{"formula": "NaScP2S6", "sg": "Fdd2, #43", "xc": "r2SCAN meta-GGA", "electron density of states mass [m_e]": 4.4, "effective density of conduction states at 300 K [per cm³]": 2.3e+20, "distance to the next conduction band [eV]": 0.00, "hole mass [m_e]": 4.0, "hole density of states mass [m_e]": 11, "effective density of valence states at 300 K [per cm³]": 9.2e+20}
{"formula": "NaCrF4", "sg": "P2_1/c, #14", "xc": "r2SCAN+U", "electron density of states mass [m_e]": 7.4, "effective density of conduction states at 300 K [per cm³]": 5.1e+20, "distance to the next conduction band of its spin [eV]": 0.01, "hole mass [m_e]": 22, "hole density of states mass [m_e]": 19, "effective density of valence states at 300 K [per cm³]": 2.1e+21}
{"formula": "NaBaUO4", "sg": "I4mm", "xc": "r2SCAN+U", "electron density of states mass [m_e]": 7.5, "effective density of conduction states at 300 K [per cm³]": 5.1e+20, "distance to the next conduction band of its spin [eV]": 0.00, "hole density of states mass [m_e]": 31, "effective density of valence states at 300 K [per cm³]": 4.3e+21, "distance to the next valence band of its spin [eV]": 1.27}
{"formula": "KLiPu2Cl8", "sg": "P2/m, #10", "xc": "r2SCAN+rVV10", "electron density of states mass [m_e]": 21, "effective density of conduction states at 300 K [per cm³]": 2.4e+21, "distance to the next conduction band of its spin [eV]": 0.16, "hole density of states mass [m_e]": 32, "effective density of valence states at 300 K [per cm³]": 4.6e+21, "distance to the next valence band of its spin [eV]": 0.10}
{"formula": "NaIrTl2H6", "sg": "P-3m1", "xc": "r2SCAN meta-GGA", "electron density of states mass [m_e]": 1.8, "effective density of conduction states at 300 K [per cm³]": 6.1e+19, "distance to the next conduction band [eV]": 1.28, "hole mass [m_e]": 2.9, "hole density of states mass [m_e]": 8.1, "effective density of valence states at 300 K [per cm³]": 5.8e+20}
{"formula": "C6H12PN3S", "sg": "R3m, #160", "xc": "r2SCAN+rVV10", "electron density of states mass [m_e]": 2.3, "effective density of conduction states at 300 K [per cm³]": 8.9e+19, "distance to the next conduction band [eV]": 0.35, "hole mass [m_e]": 3.0, "hole density of states mass [m_e]": 4.9, "effective density of valence states at 300 K [per cm³]": 2.7e+20}
{"formula": "Cs3PmSb2O6", "sg": "P-3m1, #164", "xc": "r2SCAN meta-GGA", "electron density of states mass [m_e]": 5.5, "effective density of conduction states at 300 K [per cm³]": 3.3e+20, "distance to the next conduction band [eV]": 0.00, "hole mass [m_e]": 1.3, "hole density of states mass [m_e]": 1.2, "effective density of valence states at 300 K [per cm³]": 3.5e+19}
{"formula": "KCd4P3", "sg": "R-3m", "xc": "r2SCAN meta-GGA", "electron density of states mass [m_e]": 0.10, "effective density of conduction states at 300 K [per cm³]": 8.2e+17, "distance to the next conduction band [eV]": 0.75, "hole mass [m_e]": 0.48, "hole density of states mass [m_e]": 0.96, "effective density of valence states at 300 K [per cm³]": 2.4e+19}
{"formula": "V2O3F", "sg": "Imma, #74", "xc": "r2SCAN+U", "electron density of states mass [m_e]": 0.89, "effective density of conduction states at 300 K [per cm³]": 2.1e+19, "distance to the next conduction band of its spin [eV]": 0.30, "distance to the conduction bottom of the other spin [eV]": 1.23, "hole mass [m_e]": 2.7, "hole density of states mass [m_e]": 2.7}
{"formula": "KHI", "sg": "R3m, #160", "xc": "r2SCAN+rVV10", "electron density of states mass [m_e]": 0.67, "effective density of conduction states at 300 K [per cm³]": 1.4e+19, "distance to the next conduction band [eV]": 0.75, "hole mass [m_e]": 2.3, "hole density of states mass [m_e]": 4.2, "effective density of valence states at 300 K [per cm³]": 2.1e+20}
{"formula": "NaMg2AlF8", "sg": "Cmmm, #65", "xc": "r2SCAN meta-GGA", "electron density of states mass [m_e]": 0.55, "effective density of conduction states at 300 K [per cm³]": 1e+19, "distance to the next conduction band [eV]": 3.82, "hole mass [m_e]": 9.1, "hole density of states mass [m_e]": 18, "effective density of valence states at 300 K [per cm³]": 2e+21}
{"formula": "Mg(HSeO3)2", "sg": "P21/c", "xc": "r2SCAN meta-GGA", "electron density of states mass [m_e]": 2.0, "effective density of conduction states at 300 K [per cm³]": 7.2e+19, "distance to the next conduction band [eV]": 0.14, "hole mass [m_e]": 8.2, "hole density of states mass [m_e]": 13, "effective density of valence states at 300 K [per cm³]": 1.1e+21}